{"compound": "inward diffusion of B at the Al-terminated gamma-TiAl(110) surface", "system": "indices of the four-atom cell, 1.5 B atoms/nm², from its most stable site on the surface to that up to 2.15 Å deep", "method": "BEEF-vdW + harmonic transition-state theory on rescaled rev-vdW-DF2 geometries and vibrations", "remark": "not checked against measurements", "log10 k (k in s⁻¹) at 200 °C": 1.2, "log10 k (k in s⁻¹) at 300 °C": 3.3, "log10 k (k in s⁻¹) at 400 °C": 4.7}
{"compound": "bulkward diffusion of H at tetragonal-phase MoSi2(110) (Mo/Si termination)", "system": "adsorbed hydrogen at 9.3 atoms/nm² (5 per cell), the least strongly bound atom going from its preferred site ≤2.15 Å deep on to the preferred site 2.15–4.3 Å deep, co-adsorbates left on the surface, classical hopping without tunneling", "method": "rev-vdW-DF2 + harmonic transition-state theory", "remark": "not checked against measurements", "log10 k (k in s⁻¹) at 200 °C": 6.5, "log10 k (k in s⁻¹) at 300 °C": 7.6, "log10 k (k in s⁻¹) at 400 °C": 8.5}